TiMnOsSi (F-43m, no. 216); PBE; heat of formation: -0.5 eV/atom